Computed values

hexagonal Cu₅Mg [P6/mmm], neutral V_Mg, 36-atom host supercell by r²SCAN+rVV10 -> near-Fermi-level density of states (DOS, window half-width ≈ 0.4 eV) 0.315 states/eV per atom
Au2InSn, (11-20) film, about 8 Å thick (on the ordered crystal's own axes) by MVS -> E_vac − EF 4.3 eV
rhombohedral Fe₃Ru₃V₂ [R3m], Cr_V (14-fold site), 1/8 substitution by DFT-PBEsol (remark: doubtful) -> a-axis length 4.130 Å, c lattice constant 20.26 Å, average distance from the impurity site to the 14 nearest atoms 2.677 Å, relative change in volume per atom -0.388 %
triclinic CaGe₂O₅ [P-1], Cr_Ca, 1/4 substitution by DFT (LDA) -> net μ_spin per cell 4 Bohr magnetons, maximum local spin moment 3.638 Bohr magnetons
Ba3SrTa2O9 [P-3m1], Ir substituting for Ta, 1 in 4 by AM05 -> net μ_spin per cell 2 Bohr magnetons, maximum local spin moment 1.070 Bohr magnetons
CaPd2Sn [Pmmn] by DFT-r2SCAN -> volume per atom 21 Å³/atom
monoclinic ZnCd₅Se₄Te₂ [Cm], neutral V_Te (next to 2 Cd and 2 Zn), 36-atom host supercell by HISS+SOC -> theoretical largest energy gap near the Fermi level 1.708 eV, theoretical energy gap between occupied and unoccupied states 1.708 eV
monoclinic Al₃GaInSb₅ [Cm] by BEEF-vdW -> hole conductivity effective mass (directional harmonic mean) 0.126 m₀
Ni₂PdCoFe₂, film with its surfaces parallel to the (100) planes, approximately 11 Å thick, indexed in the ordered unit cell, with Mn on the outermost Ni sites by DFT-PBEsol -> E_vac − EF 4.0 eV
cubic InNiPdY (110) [F-43m], 4.6 Å thick film by DFT-PBEsol -> near-Fermi-level density of states (DOS, window half-width ≈ 0.2 eV) 0.537 states/eV per atom
orthorhombic ZnAu₅Pd₂ [Pbam], Li_Au (site 2 of 3), 10% Li doping by DFT-r2SCAN -> near-Fermi-level density of states (DOS, window half-width ≈ 0.4 eV) 0.243 states/eV per atom
hexagonal SnCo (10-10) [P6₃/mmc], 13.3 Å thick film by MACE-MPA-0 (machine-learned potential) -> surface energy σ 1.1 J/m²
GeSeTe [P3m1], sheet, 2 layers by rMS-RPBEl -> near-Fermi-level density of states (DOS, window half-width ≈ 0.2 eV) 0.544 states/eV per atom
tetragonal Mo₈W [I4/mmm], neutral Cᵢ, 27-atom supercell, W-rich conditions by DFT-r2SCAN -> formation energy 1.7 eV
rhombohedral Bi₆Ag₁₃Mn₂O₁₈ [R3m], distant pair by DFT (LDA) -> near-Fermi-level density of states (DOS, window half-width ≈ 0.4 eV) 0.104 states/eV per atom, degree of spin polarisation around EF 9.47 %, net μ_spin per cell 6.999 Bohr magnetons, maximum local spin moment 4.293 Bohr magnetons
tetragonal In₅Rh [I4/mcm], Sn_In (10-fold site), 1/20 substitution by DFT-r2SCAN (remark: doubtful) -> near-Fermi-level density of states (DOS, window half-width ≈ 0.4 eV) 0.375 states/eV per atom
tetragonal Al₅TaTi₄ [P4/mmm] by MS-PBEl -> near-Fermi-level density of states (DOS, window half-width ≈ 0.2 eV) 0.731 states/eV per atom
hexagonal ScFrSe₂ [P6₃/mmc] by DFT-r2SCAN -> electron effective mass 0.58 m₀
orthorhombic Sr₂BaO₃ [Immm] by DFT-PBEsol -> volume per atom 18 Å³/atom
monoclinic AuCrSe₄ [P2/m], Nb_Cr, 1/4 substitution by DFT-r2SCAN -> maximum local spin moment 3.014 Bohr magnetons
trigonal Ag₇Au₂ [P-31m], Ni_Au, 25% Ni doping by DFT-r2SCAN -> near-Fermi-level density of states (DOS, window half-width ≈ 0.4 eV) 0.347 states/eV per atom
monoclinic InPt₂Y (010) [P2₁/m], 8.7 Å thick film by DFT-PBEsol -> E_vac − EF 4.2 eV
tetragonal CdRb₂F₄ [I4/mmm] by PBEsol+D3 -> electron effective mass 0.50 m₀
trigonal Sr₂TeI₂ [P-3m1], Sb_Te, 1/7 substitution by MS0 (remark: doubtful: it includes the strain energy of another functional's geometry) -> energy of substitution 2.9 eV